CHCCH* fragmentation step giving CHC* + CH* on a NiSi(111) slab with an Ni/Si mixed termination
functional: harmonic transition-state theory on optB88-vdW//rev-vdW-DF2
remark: the same calculation in rev-vdW-DF2 missed its lab check on barriers; the barrier may be too low, as DFT didn't follow the whole path
log10 of the forward rate constant in s⁻¹ (200 °C): -6.3
log10 of the forward rate constant in s⁻¹ (300 °C): -2.9
log10 of the forward rate constant in s⁻¹ (400 °C): -0.5
log10 of the backward rate constant in s⁻¹ (300 °C, per site at unit coverages): 2.4

MoNCl4* + H* → MoNCl3* + HCl* on the Mo/N-terminated β-Mo2N(001) surface
functional: harmonic transition-state theory on optB88-vdW//rev-vdW-DF2
remark: the same calculation in rev-vdW-DF2 missed its lab check on barriers; the saddle is only one stage's, and another may be higher; DFT didn't follow the whole path; the saddle is mainly another motion than the bond's breaking
log10 of the forward rate constant in s⁻¹ (200 °C, per site at unit coverages): -13.4
log10 of the forward rate constant in s⁻¹ (300 °C, per site at unit coverages): -8.7
log10 of the forward rate constant in s⁻¹ (400 °C, per site at unit coverages): -5.4
log10 of the backward rate constant in s⁻¹ (300 °C, per site at unit coverages): -1.5

*Al(Me-amd)Cl → *AlCl + *Me-amd on RhAl(110) (Al/Rh termination), Me-amd: N,N'-dimethylacetamidinate
functional: harmonic transition-state theory on RPBE//rev-vdW-DF2
log10 of the forward rate constant in s⁻¹ (200 °C): 5.8
log10 of the forward rate constant in s⁻¹ (300 °C): 6.8
log10 of the forward rate constant in s⁻¹ (400 °C): 7.6
log10 of the backward rate constant in s⁻¹ (300 °C, per site at unit coverages): 9.7

the reaction Ru(tmm)* → Ru* + tmm* on Al-terminated RuAl(100), tmm: trimethylenemethane
functional: harmonic transition-state theory on r2SCAN+rVV10//rev-vdW-DF2
remark: the same calculation in rev-vdW-DF2 missed its lab check on barriers
log10 of the forward rate constant in s⁻¹ (200 °C): -7.4
log10 of the forward rate constant in s⁻¹ (300 °C): -4.1
log10 of the forward rate constant in s⁻¹ (400 °C): -1.7
log10 of the backward rate constant in s⁻¹ (300 °C, per site at unit coverages): 0.2

splitting of Zn(C2H5)F* into co-products ZnF* and C2H5* on the (110) face of tungsten
functional: harmonic transition-state theory on optB88-vdW//rev-vdW-DF2
remark: the same calculation in rev-vdW-DF2 missed its lab check on barriers; an adsorbate has partly split; no saddle, as the path falls straight to the products; further bonds break past the saddle
log10 of the forward rate constant in s⁻¹ (200 °C): 11.4
log10 of the forward rate constant in s⁻¹ (300 °C): 11.3
log10 of the forward rate constant in s⁻¹ (400 °C): 11.2

SiH2N(CH3)2(ads) → SiHN(CH3)2(ads) + H(ads) on Si-terminated CoSi2(111)
functional: harmonic transition-state theory on optB88-vdW//rev-vdW-DF2
remark: the same calculation in rev-vdW-DF2 missed its lab check on barriers
log10 of the forward rate constant in s⁻¹ (200 °C): 6.9
log10 of the forward rate constant in s⁻¹ (300 °C): 8.0
log10 of the forward rate constant in s⁻¹ (400 °C): 8.8
log10 of the backward rate constant in s⁻¹ (300 °C, per site at unit coverages): 8.5

cyclo[C(C)CHCHCHCH]* → cyclo[C(C)CCHCHCH]* + H* on Rh(111)
functional: harmonic transition-state theory on r2SCAN+rVV10//rev-vdW-DF2
remark: the same calculation in rev-vdW-DF2 missed its lab check on barriers; the slab's lower magnetic state isn't used
log10 of the forward rate constant in s⁻¹ (200 °C): 2.4
log10 of the forward rate constant in s⁻¹ (300 °C): 4.4
log10 of the forward rate constant in s⁻¹ (400 °C): 5.8
log10 of the backward rate constant in s⁻¹ (300 °C, per site at unit coverages): 8.2

splitting of Ru(CH2CHCHCH2)(CO)* into co-products Ru(CO)* and CH2CHCHCH2* on the (0001) face of ruthenium
functional: harmonic transition-state theory on RPBE//rev-vdW-DF2
log10 of the forward rate constant in s⁻¹ (200 °C): 6.4
log10 of the forward rate constant in s⁻¹ (300 °C): 7.5
log10 of the forward rate constant in s⁻¹ (400 °C): 8.3
log10 of the backward rate constant in s⁻¹ (300 °C, per site at unit coverages): 9.2

elementary step SiHOH* + * → SiOH* + H* on Mo(110)
functional: harmonic transition-state theory on r2SCAN+rVV10//rev-vdW-DF2
remark: the same calculation in rev-vdW-DF2 missed its lab check on barriers
log10 of the forward rate constant in s⁻¹ (200 °C): 13.0
log10 of the forward rate constant in s⁻¹ (300 °C): 13.0
log10 of the forward rate constant in s⁻¹ (400 °C): 13.0
log10 of the backward rate constant in s⁻¹ (300 °C, per site at unit coverages): 9.2

the reaction CH2C* → CHC* + H* on Cu(111)
functional: harmonic transition-state theory on rev-vdW-DF2
remark: this method missed its lab check on barriers
log10 of the forward rate constant in s⁻¹ (200 °C): 1.8
log10 of the forward rate constant in s⁻¹ (300 °C): 3.7
log10 of the forward rate constant in s⁻¹ (400 °C): 5.1
log10 of the backward rate constant in s⁻¹ (300 °C, per site at unit coverages): 6.1

decomposition of adsorbed Al(N(CH3)2)2Cl to adsorbed Al(N(CH3)2)2 and adsorbed Cl on IrAl(110) terminated by both Al and Ir
functional: harmonic transition-state theory on r2SCAN+rVV10//rev-vdW-DF2
remark: the same calculation in rev-vdW-DF2 missed its lab check on barriers
log10 of the forward rate constant in s⁻¹ (200 °C): 5.5
log10 of the forward rate constant in s⁻¹ (300 °C): 6.9
log10 of the forward rate constant in s⁻¹ (400 °C): 7.8
log10 of the backward rate constant in s⁻¹ (300 °C, per site at unit coverages): 7.8
log10 of the reaction probability per collision from the gas (300 °C): 0.0

H abstraction from adsorbed SiHOC(CH3)(CHC(CH3)(O)), giving SiOC(CH3)(CHC(CH3)(O))* + H*, on Co/Si-terminated CoSi(100)
functional: harmonic transition-state theory on RPBE//rev-vdW-DF2
log10 of the forward rate constant in s⁻¹ (200 °C): 9.8
log10 of the forward rate constant in s⁻¹ (300 °C): 10.5
log10 of the forward rate constant in s⁻¹ (400 °C): 10.9
log10 of the backward rate constant in s⁻¹ (300 °C, per site at unit coverages): 11.5

the reaction SiI4* → SiI3* + I* on Si-terminated NbSi2(10-12)
functional: harmonic transition-state theory on optB88-vdW//rev-vdW-DF2
remark: the same calculation in rev-vdW-DF2 missed its lab check on barriers; it probably has a faster way to split
log10 of the forward rate constant in s⁻¹ (200 °C): 11.2
log10 of the forward rate constant in s⁻¹ (300 °C): 11.4
log10 of the forward rate constant in s⁻¹ (400 °C): 11.6
log10 of the backward rate constant in s⁻¹ (300 °C, per site at unit coverages): -2.5
log10 of the reaction probability per collision from the gas (300 °C): 0.0

Sc(C2H5)Cl2* fragmentation step giving ScCl2* + C2H5* on an Al3Sc(111) slab with an Al/Sc mixed termination
functional: harmonic transition-state theory on rev-vdW-DF2
remark: this method missed its lab check on barriers; a stray imaginary mode, so a lower structure may lie near
log10 of the forward rate constant in s⁻¹ (200 °C): 7.4
log10 of the forward rate constant in s⁻¹ (300 °C): 8.4
log10 of the forward rate constant in s⁻¹ (400 °C): 9.1
log10 of the backward rate constant in s⁻¹ (300 °C, per site at unit coverages): 9.7

SiH2Br2* dissociation to SiH2Br* + Br* over the hexagonal MoSi2(10-11) surface with Si termination
functional: harmonic transition-state theory on RPBE//rev-vdW-DF2
remark: the saddle is mainly another motion than the bond's breaking; further bonds break past the saddle; the reactant is unbound in this method, so this means little
log10 of the forward rate constant in s⁻¹ (200 °C): 9.1
log10 of the forward rate constant in s⁻¹ (300 °C): 9.6
log10 of the forward rate constant in s⁻¹ (400 °C): 9.9

Ti(NH)F2(ads) → Ti(NH)F(ads) + F(ads) on TiN(100) with mixed N/Ti termination
functional: harmonic transition-state theory on RPBE//rev-vdW-DF2
log10 of the forward rate constant in s⁻¹ (200 °C): -4.9
log10 of the forward rate constant in s⁻¹ (300 °C): -1.9
log10 of the forward rate constant in s⁻¹ (400 °C): 0.3
log10 of the backward rate constant in s⁻¹ (300 °C, per site at unit coverages): 6.6

reaction ZrCl* + H* → Zr* + HCl* on Si-terminated ZrSi2(021) (axes c < a < b)
functional: harmonic transition-state theory on optB88-vdW//rev-vdW-DF2
remark: the same calculation in rev-vdW-DF2 missed its lab check on barriers; probably too high; no saddle, and the path may rise further
log10 of the forward rate constant in s⁻¹ (200 °C, per site at unit coverages): -15.6
log10 of the forward rate constant in s⁻¹ (300 °C, per site at unit coverages): -10.5
log10 of the forward rate constant in s⁻¹ (400 °C, per site at unit coverages): -6.8

SiBrCl3* dissociation to SiCl3* + Br* over Si-terminated TiSi(210) (lattice constants b < c < a)
functional: harmonic transition-state theory on RPBE//rev-vdW-DF2
remark: the reactant is unbound in this method, so this means little
log10 of the forward rate constant in s⁻¹ (200 °C): 7.6
log10 of the forward rate constant in s⁻¹ (300 °C): 8.4
log10 of the forward rate constant in s⁻¹ (400 °C): 9.0

NiAl(110), Al/Ni-terminated: cyclo[C(CH2CH3)CH2CH2CH2CH2]* → cyclo[C(CH2CH3)CH2CH2CH2CH]* + H*
functional: harmonic transition-state theory on optB88-vdW//rev-vdW-DF2
remark: the same calculation in rev-vdW-DF2 missed its lab check on barriers
log10 of the forward rate constant in s⁻¹ (200 °C): 11.9
log10 of the forward rate constant in s⁻¹ (300 °C): 12.2
log10 of the forward rate constant in s⁻¹ (400 °C): 12.5
log10 of the backward rate constant in s⁻¹ (300 °C, per site at unit coverages): 7.3

the reaction RhCl(PF3)* → RhCl* + PF3* on Si-terminated MnP-type RhSi(011) (axes b < a < c)
functional: harmonic transition-state theory on r2SCAN+rVV10//rev-vdW-DF2
remark: the same calculation in rev-vdW-DF2 missed its lab check on barriers; a much lower path may exist
log10 of the forward rate constant in s⁻¹ (200 °C): -4.0
log10 of the forward rate constant in s⁻¹ (300 °C): -1.2
log10 of the forward rate constant in s⁻¹ (400 °C): 0.8
log10 of the backward rate constant in s⁻¹ (300 °C, per site at unit coverages): 3.6

surface reaction cyclo[C(CH2CH3)(SiCl3)CHCHCHCH]* → cyclo[C(CH2CH3)(SiCl2)CHCHCHCH]* + Cl* on a δ-Ni2Si(100) surface terminated by Ni (axes chosen so that b < a < c)
functional: harmonic transition-state theory on r2SCAN+rVV10//rev-vdW-DF2
remark: the same calculation in rev-vdW-DF2 missed its lab check on barriers
log10 of the forward rate constant in s⁻¹ (200 °C): 3.8
log10 of the forward rate constant in s⁻¹ (300 °C): 5.2
log10 of the forward rate constant in s⁻¹ (400 °C): 6.2
log10 of the backward rate constant in s⁻¹ (300 °C, per site at unit coverages): -7.0
log10 of the reaction probability per collision from the gas (300 °C): 0.0

the reaction SiCl2F2* → SiClF2* + Cl* on Si-terminated NiSi2(111)
functional: harmonic transition-state theory on RPBE//rev-vdW-DF2
remark: the reactant is unbound in this method, so this means little
log10 of the forward rate constant in s⁻¹ (200 °C): 1.9
log10 of the forward rate constant in s⁻¹ (300 °C): 3.7
log10 of the forward rate constant in s⁻¹ (400 °C): 5.0

reaction AlCpCl* → AlCl* + (Cp)* on Al-terminated Al3Ta(110)
functional: harmonic transition-state theory on RPBE//rev-vdW-DF2
log10 of the forward rate constant in s⁻¹ (200 °C): 5.5
log10 of the forward rate constant in s⁻¹ (300 °C): 6.8
log10 of the forward rate constant in s⁻¹ (400 °C): 7.7
log10 of the backward rate constant in s⁻¹ (300 °C, per site at unit coverages): 9.7

the reaction CoI2* → CoI* + I* on Co(0001)
functional: harmonic transition-state theory on rev-vdW-DF2
remark: this method missed its lab check on barriers; no saddle was found on the path
log10 of the forward rate constant in s⁻¹ (200 °C): 11.3
log10 of the forward rate constant in s⁻¹ (300 °C): 11.7
log10 of the forward rate constant in s⁻¹ (400 °C): 12.0
log10 of the backward rate constant in s⁻¹ (300 °C, per site at unit coverages): 12.1